amorphous InGaZnO4 of low density (5.24 g/cm³), O atom (bonded to 2 In and 1 Zn; 3.50 Å from the defect) at an O vacancy holding one H (charge +1; as H on metal; the missing O was bonded to 1 In, 1 Ga and 1 Zn; nearest metals Ga at 1.5 Å, Zn at 2.4 Å, In at 3.3 Å, Zn at 3.4 Å and Zn at 3.4 Å) | HSE06 on r2SCAN geometries (remark: such values missed their lab check; a learned potential made the glass) | quadrupole coupling C_Q of ¹⁷O 4.65 MHz
a-InGaZnO (In:Ga:Zn = 1:1:4), O atom (bonded to 2 In and 2 Zn; 3.22 Å from the defect) at an O vacancy holding one H (charge -1; as H on metal; the missing O was bonded to 1 Ga and 2 Zn; nearest metals Zn at 1.6 Å, Zn at 1.7 Å, Zn at 2.1 Å, Zn at 2.2 Å and Zn at 3.3 Å) | LAK on r2SCAN geometries (remark: such values missed their lab check; a learned potential made the glass; it may ionize in a larger cell; metals trap two of the electrons, and in HSE06 such forms are almost never as stable as charge +1; includes a lasting rearrangement of the glass) | quadrupole coupling C_Q of ¹⁷O -3.05 MHz